r2SCAN+rVV10//rev-vdW-DF2 gives Al(dmap)(CH3) adsorbed on Al/Ni-terminated NiAl(110) (dmap: 1-dimethylamino-2-propoxide) (remark: the same calculation in rev-vdW-DF2 missed its lab check) a formation energy relative to Al(s), CH4(g), H2O(g), NH3(g) and H2(g) of 2.23 eV.
RPBE//r2SCAN+rVV10 predicts that the reaction AsH3(g) → AsH2* + H* (dissociative adsorption; AsH2 goes to the Ga atom and H to the P atom) at two bonded surface atoms (bare Ga and bare P) on clean GaP(110) (1.25 nm² cell) (remark: not checked against measurements) has an E(pre-reaction complex) − E(surface) − E(gas-phase reactant) of -0.10 eV and a final-state energy referenced to the separated reactants of -0.39 eV.
r²SCAN gives an In atom (bonded to 5 O; 3.65 Å from the defect) at an O vacancy (charge 0; the missing O was bonded to 1 In, 1 Ga and 1 Zn; nearest metals Ga at 1.6 Å, In at 2.4 Å, Zn at 2.5 Å, Zn at 2.8 Å and In at 3.0 Å) in amorphous phase of InGaZnO4 (270 K/ps quench) (remark: such values missed their lab check, which had only other elements; a learned potential made the glass; it may ionize in a larger cell; the sign means little, as η is near 1) a ¹¹⁵In nuclear quadrupole coupling constant (C_Q) of -175 MHz and a quadrupole asymmetry parameter η of 0.92.
r2SCAN+rVV10 predicts that HfCl4 adsorbed on a full inhibitor layer of trimethoxy(phenyl)silane (bound by SiPh(OMe)3 + H* → SiC8H11O2* + CH4O; 2.1 per nm²) on amorphous SiO2 film surface with an areal OH density of 4.1/nm² (1.45 nm² cell) (remark: not checked against measurements; one patch of a glass that a learned potential made; the slab has a lower form) has an adsorption energy of the intact molecule, negative when bound of -1.46 eV.
harmonic transition-state theory on optB88-vdW//rev-vdW-DF2 gives the fragmentation of surface-bound SiCl3N(C(CH3)(NCH(CH3)2))(CH(CH3)2) into the adsorbates N,N'-diisopropylacetamidinate and SiCl3 on the nickel/silicon-terminated (111) face of NiSi (iPr-amd: N,N'-diisopropylacetamidinate) (remark: the same calculation in rev-vdW-DF2 missed its lab check on barriers; only an estimate, as no saddle converged) a log10 of the reverse rate constant in s⁻¹ at 300 °C, per site at unit coverages of -11.9 and a log10 of the probability of reaction per surface impingement from the gas at 300 °C of -6.4.
HSE06 ΔSCF on r2SCAN+rVV10 geometries gives a Cl atom (bonded to Si; accepting an H bond from N; Cl-Si 2.08 Å; one of 2 alike) of intact adsorbed SiHCl3 on amorphous Si3N4 with 4.3 NH2 and 4.3 NH per nm² (coverage 0.86 per nm²) (remark: not checked against measurements; one small patch, and a learned potential made the glass; the surface is metastable, as it has a lower form) a Cl 2p3/2 core-level shift with respect to Si-bound Cl in gaseous SiHCl3 of -2.64 eV.
harmonic transition-state theory on r2SCAN+rVV10//rev-vdW-DF2 gives the reaction C2H4* → CH2CH* + H* on Ru(0001) precovered with 9.8 CH per nm² (1.02 nm² cell) (remark: the same calculation in rev-vdW-DF2 missed its lab check on clean surfaces' barriers; any barrier to entering the layer is left out) a log10 of the reactive sticking coefficient at 300 °C, neglecting site blocking by the layer of 0.0.
r²SCAN predicts that an O atom (bonded to 4 In; 3.62 Å from the defect) at an O vacancy (charge +2; the missing O was bonded to 2 In, 1 Ga and 1 Zn; nearest metals Zn at 2.0 Å, Ga at 2.4 Å, In at 2.4 Å, In at 2.4 Å and Zn at 3.2 Å) in amorphous oxide with a metal composition of In:Ga:Zn = 2:1:2 (remark: not checked against measurements; a learned potential made the glass; includes a lasting rearrangement of the glass; without the cell's charged background, about 0.2 eV higher per unit of positive charge; with the core hole its sign may differ) has an O 1s binding energy shift without final-state effects, relative to the O average in the defect-free film of 0.81 eV and an O 1s BE shift (initial state only, same atom, defective minus pristine) of 0.15 eV.
r2SCAN+rVV10 predicts that single Na atom on suspended single-layer 1T-TiS2 with one V_S in the top face (where it lands from above, in a periodic sheet of 47 atoms) has a Φ (atom side) of 4.62 eV.
RPBE-D3//r2SCAN+rVV10 predicts that NF3 adsorbed on bare AlN(10-10) (coverage 1.08 per nm², intact) (remark: not checked against measurements; at best metastable, as a reacted form is lower in r2SCAN+rVV10) has an adsorption energy, negative when adsorption is favourable of -0.27 eV.
r2SCAN on r2SCAN+rVV10 geometries predicts that a surface O atom (bonded to 2 Ti, and to Hf of the adsorbate; level with the adsorbate-free surface's top heavy atom; one of 2 alike) beside the adsorbed product of the step HfCl3* → HfCl2* + Cl* (earlier: HfCl4 dissociates at its bond to Cl) on pristine (101) facet of anatase TiO2 (coverage 0.86 per nm²) (remark: the product may have lower forms) has a ground-state Bader charge of O of -1.19 e and a q_Bader(O) with the core hole (hole charge included) of -0.75 e.
DD-PBE0 on HSE06 geometries gives vanadium at an interstitial site in Si (charge +2, spin 3/2, about Td symmetry, nucleus: V with 10 Si at 2.47 to 2.76 Å, part of the defect and with the most spin) (remark: not checked against measurements) a ⁵¹V nuclear quadrupole coupling constant (NQCC) of 0.00 MHz.
r2SCAN+rVV10 predicts that a wurtzite-phase Al0.67Sc0.33N(0001) layer between two platinum (111) contacts held at the same potential (8 cation planes thick, ordered alloy with zigzag chains of the rarer cation, fcc Pt strained to fit the film, abrupt single-domain model, with 1/3 H added for each outermost cation at its top interface, polarized toward the top interface) (remark: not checked against measurements; includes any change in the interface's reconstruction) has an energy change from the stoichiometric interface (relative to H2 at 0 K, uncorrected) of -0.19 eV per H added.
r2SCAN-D4//ωB97X-D3(BJ) gives the Re(OH) + O channel of gas-phase ReO(OH) dissociation (remark: not checked against measurements) a bond dissociation energy (BDE) at 0 K of 7.14 eV.
RPBE + defect scattering theory gives Mg_Au in Au (Fm-3m, cubic) (remark: spin-orbit coupling would change it) a Δρ0/c in the dilute limit of 1.22 μΩ cm per at.%.
scalar-relativistic ωB97M-V gives an isolated system of one neutral sulfur atom and one neutral rubidium atom (lowest electronic state found, classical scattering by the repulsive part of the potential, by centre-of-mass energy) (remark: not checked against measurements) a cross section for momentum transfer at an energy of 100 eV of 4.07 Å², a cross section for momentum transfer at an energy of 300 eV of 2.38 Å², a cross section for momentum transfer at an energy of 1000 eV of 1.13 Å² and a cross section for momentum transfer at an energy of 3000 eV of 0.534 Å².